Crystal	System	Theory	Remark	Result
isolated Cu adatom on one Pt layer pseudomorphic with Ir(111)	-	transition-state theory on PBEsol with r2SCAN+rVV10's prefactor	not checked against measurements; the added element's arrangement is assumed	surface-diffusion hop rate per path, lowest-barrier direction, 25 °C 3.3e+09 s⁻¹; surface-diffusion hop rate per path, lowest-barrier direction, 100 °C 1.2e+10 s⁻¹; surface-diffusion hop rate per path, lowest-barrier direction, 250 °C 5.6e+10 s⁻¹
aluminum arsenide	substitutional cobalt impurity at the aluminum site, net spin 2 μB at charge 0 and 3 μB at charge -1	hybrid DFT (HSE06)	such values missed their lab check	effective mode energy in charge state 0, one-dimensional 0/-1 configuration coordinate 17 meV; Franck–Condon shift dFC in charge state -1, from the geometry of charge state 0 0.12 eV; Huang–Rhys S of the final charge state -1 after a vertical transition at the geometry of charge state 0 5.5; effective mode energy in charge state -1, one-dimensional 0/-1 configuration coordinate 20 meV; full width at half maximum of the emission band at 0 K for electron capture at charge 0 0.14 eV